1. TiS<sub>2</sub>(0001) on top of cubic GeTe(100): r2SCAN+rVV10 with HSE06 band edges valence offset (film less substrate) -0.698 eV, conduction offset (film less substrate) -0.365 eV
2. La<sub>3</sub>AlO<sub>6</sub> (space group Cmc2<sub>1</sub>, #36): DFT (r2SCAN) electronic permittivity by r2SCAN 3.89
3. Cu<sub>2</sub>ZnSnS<sub>4</sub>(001)/In<sub>2</sub>S<sub>3</sub>(001): r2SCAN+rVV10 shortest distance across 2.36 Å, interface dipole -0.295 eV
4. Fm-3m TaC(100) on Fm-3m Rb2O(100): r2SCAN+rVV10 shortest distance across 3.38 Å, interface dipole 2.17 eV
5. Cd4Te2SeS (space group I-4): derived from HSE06 and from an estimate of the branch point (r2SCAN) shifted height of the branch point above the valence-band top 1.264 eV
6. ZnSiN<sub>2</sub>(100) on top of GdVO<sub>4</sub>(110): r2SCAN+rVV10 with HSE06 band edges (remark: 4f levels left out) valence offset (film less substrate) 0.874 eV, conduction offset (film less substrate) 1.29 eV
7. I41md NbP(101) on Pbcm CaNb2O4(010): r2SCAN+rVV10 shortest distance across 2.77 Å, interface dipole 2.93 eV
8. monolayer LaOCl stacked on monolayer TiNBr: r2SCAN+rVV10 binding energy 10.1 meV/Å², spacing 3.31 Å, interface dipole -0.0168 eV
9. hexagonal C(0001)/BaO<sub>2</sub>(110): r2SCAN+rVV10 (remark: this method failed a lab check: work of separation) work of separation 0.428 J/m²
10. a-SiO<sub>2</sub>/a-HfO<sub>2</sub> interface with Gd–Sr oxide interlayer (cation ratio 50:50): DFT (r2SCAN) (remark: a learned potential made the glass) threshold shift -0.795 V, added thickness 2.54 Å, energy per cation from its crystalline oxide -0.714 eV
11. LaN(100) on top of BaMg<sub>2</sub>P<sub>2</sub>(0001): r2SCAN+rVV10 with HSE06 band edges valence offset (film less substrate) 0.0636 eV, conduction offset (film less substrate) -1.05 eV
12. SnS<sub>2</sub>(0001)/AlF<sub>3</sub>(0001): r2SCAN+rVV10 work of separation 0.146 J/m², shortest distance across 2.97 Å, interface dipole -0.0726 eV
13. V<sub>2</sub>AlC(0001)/AlInN<sub>2</sub>(100) [wurtzite (11-20)]: r2SCAN+rVV10 shortest distance across 1.87 Å, interface dipole 1.66 eV
14. PtGe contact on GaP(110): DFT (r2SCAN) interface energy 0.666 J/m²
15. AlP(110)/ZnSnO<sub>3</sub>(11-20): r2SCAN+rVV10 work of separation 2.13 J/m², shortest distance across 1.68 Å, interface dipole -0.835 eV
16. KSbO<sub>3</sub>–Ba<sub>0.5</sub>Pb<sub>0.5</sub>TiO<sub>3</sub> heterointerface (substrate: SrTiO<sub>3</sub>(001)): a dielectric-dependent hybrid + SOC (remark: this method failed a lab check: barrier for electrons) electron barrier from the first layer into the second 2.55 eV